| crystal | symmetry | system | experiment | theory | remark | result |
|---|---|---|---|---|---|---|
| InAlO3 | R32 | - | - | DFT-PBEsol | - | shear modulus (Hill average) 90.11 GPa; Young's modulus (Hill average) 235.2 GPa; elastic constant C11 355.2 GPa; elastic constant C12 169.8 GPa; elastic constant C13 121.2 GPa; elastic constant C33 293.7 GPa |
| hexagonal close-packed Ru | - | (10-10)-oriented surface, d_slab = 11.6 Å | - | PW91 | doubtful: it includes the strain energy of another functional's geometry | surface energy 3.1 J/m2 |
| AuCuAl4 | I422 | (100) surface, 12.3 Å film | - | PBE+D3 | - | work function 4.3 eV |
| cubic diamond (C) | - | neutral vacancy, supercell size: 54 atoms, reference: pure elements | C (graphite, P63/mmc): vacancy formation energy = 7 eV (for C) | DFT-PBEsol | - | formation energy 6.2 eV |